DFT results

Crystal & Symmetry & Functional & K$_0$ [GPa] \\
\hline
Ni$_2$CuAl intermetallic & I-4m2 & PBEsol & 186 \\
ScCuTe2 & P-421m & HSE06 & 54 \\